First-principles data

As measured, CoSi2 (Fm-3m) has a work function of 4.4 eV.
Task: estimate the rev-vdW-DF2 result for the (3 1 1) face of cubic CoSi2 (space group Fm-3m) (outer planes as cut: Co/Si/Si/Co at depths of 0.0/0.4/1.2/1.6 Å) (remark: not checked against measurements).
Answer: electron work function 4.3 eV

Q: What does ωB97M-V//ωB97X-D3(BJ) give for IrHF⁺ formation from gas-phase IrHF2 (e⁻ + IrHF2 → IrHF⁺ + F + 2e⁻) (remark: not checked against measurements)?
A: The minimum energy thermochemically required for the reaction at 0 K is 14.08 eV.

Q: What does r2SCAN-D4//ωB97X-D3(BJ) give for gaseous Mo(OH) (name: hydroxomolybdenum) (remark: not checked against measurements)?
A: The ionisation energy (vertical) is 7.85 eV, the first adiabatic ionization energy is 7.76 eV, the vertical first electron affinity is 0.45 eV, the adiabatic electron affinity is 0.49 eV and the vertical detachment energy of the anion is 0.49 eV.

Task: estimate the r2SCAN+rVV10 result for free-standing α-Al2O3 in the corundum structure (R-3c, (0001) slab, thickness = 7 cation layers) (bare surfaces, 2 × 2 lateral supercell, indices for lattice parameters 4.8, 4.8 and 13.0 Å) (remark: not checked against measurements).
Answer: average bond length d_avg in cation layer 1 from the surface (mean of both sides of the slab) 1.798 angstrom, average bond length d_avg in cation layer 2 from the surface (mean of both sides of the slab) 1.901 angstrom, average bond length d_avg in cation layer 3 from the surface (mean of both sides of the slab) 1.902 angstrom and average bond length d_avg in cation layer 4 from the surface (mean of both sides of the slab) 1.898 angstrom

Task: estimate the RPBE at r2SCAN's lattice result for a complex of substitutional N and substitutional C in Si (charge -1, C3v symmetry, local vibrational mode: the highest of 2, 2-fold degenerate).
Answer: harmonic vibrational frequency (64-site supercell, single k-point) 777 cm^-1

Task: estimate the ωB97M-V/C-PCM//B3LYP-D4 result for the aqueous cleavage of the Si-N bond of SiF3-N(SiH3)2 (a cluster model of silicon nitride) by F⁻ with NH4⁺ (3 further explicit waters, etchant at 1 mol/L, its parts already together, associative path) (remark: this method missed its lab check; the change with temperature is unreliable; ωB97M-V's Si-N barriers are far below those from measured etch rates).
Answer: decadic logarithm of the Eyring–Polanyi rate per bond in s⁻¹ at 80 °C with the pre-formed etchant complex at 1 mol dm⁻³ 6.1

Q: What does r2SCAN meta-GGA give for an O atom (bonded to 2 Ga and 1 Zn; to 2 Ga and 2 Zn without the defect; 2.53 Å from the defect) at an O vacancy holding two H (charge 0; as two H on metals; the missing O was bonded to 1 In, 1 Ga and 2 Zn; nearest metals Ga at 1.8 Å, Zn at 1.8 Å, Zn at 2.5 Å, In at 2.9 Å and Zn at 3.5 Å) in a-In–Ga–Zn–O with cation ratio In:Ga:Zn = 1:3:6 (remark: such values missed their lab check; a learned potential made the glass; includes a lasting rearrangement of the glass)?
A: The ¹⁷O quadrupole coupling C_Q (eQV_zz/h) is 4.58 MHz and the quadrupolar asymmetry is 0.70.

Task: estimate the RPBE on r2SCAN+rVV10 geometries result for single Sc atom on freestanding pristine monolayer GaS (remark: not checked against measurements; a trap on the path costs more to leave; the highest hop lies on one face, not in the crossing).
Answer: permeation barrier across the sheet, referenced to the landing site 0.25 eV

Q: What does transition-state theory on rev-vdW-DF2//r2SCAN+rVV10 give for the reaction HfCp(NMe2)3 → C11H22HfN3* + H* (by C-H scission; HfCp(NMe2)3 = (cyclopentadienyl)tris(dimethylamido)hafnium) at a full inhibitor layer of hexanethiol (bound by HexSH → C6H13S* + ½ H2; 6.1 per nm²), less one molecule per cell, on clean W(110) (A = 1.48 nm², P = 10 Pa) (remark: not checked against measurements; from a constrained structure, not a true saddle; the final products' energy is unknown; the inhibitors move aside, over an unknown barrier; the reference layer relaxed to a lower form; with estimated vibrations)?
A: The log10 of the net turnover frequency in s⁻¹ at 150 °C, neglecting competing reactions is -70.3, the log10 of the net turnover frequency in s⁻¹ at 250 °C, neglecting competing reactions is -58.3 and the log10 of the net turnover frequency in s⁻¹ at 350 °C, neglecting competing reactions is -50.0.

Task: estimate the PBEsol ΔSCF on r2SCAN geometries result for a complex of H at an interstitial site and a Ca monovacancy in cubic CaF2 (space group Fm-3m) (charge -1, atom: F with 1 H at 1.11 Å, 1 F at 2.26 Å and 3 Ca at 2.48 to 2.53 Å, 1.1 Å from the defect) (remark: such values missed their lab check, which had only other elements).
Answer: E_B(F 1s) − E_B(F 1s, perfect crystal) 1.13 eV

Task: estimate the scalar-relativistic r2SCAN result for a pair of neutral Al and Fe atoms in vacuum (lowest electronic state located, positive if the negative end points away from Fe).
Answer: electric dipole moment at an internuclear distance of 1 Å 2.40 D, electric dipole moment at an internuclear distance of 1.1 Å 2.27 D, electric dipole moment at an internuclear distance of 1.2 Å -1.15 D, electric dipole moment at an internuclear distance of 1.3 Å -0.63 D, electric dipole moment at an internuclear distance of 1.4 Å -0.30 D and electric dipole moment at an internuclear distance of 1.5 Å -0.08 D

Q: What does r2SCAN ΔSCF on r2SCAN+rVV10 geometries give for a surface Ru atom (bonded to 6 Al and 4 Ru, and to Si of the adsorbate; 0.1 Å above the adsorbate-free surface's top heavy atom; one of 2 alike) beside intact adsorbed SiF2 on bare, unpassivated (110) RuAl (coverage = 1.00/nm2) (remark: its lab check passed, but had no case like this)?
A: The E_B(Ru 3d5/2) − E_B(substrate Ru 3d5/2) is 0.07 eV, the initial-state component of the Ru 3d5/2 binding energy shift with respect to the substrate line is 0.09 eV and the final-state (screening) contribution to the Ru 3d5/2 binding energy shift from the substrate line is -0.02 eV.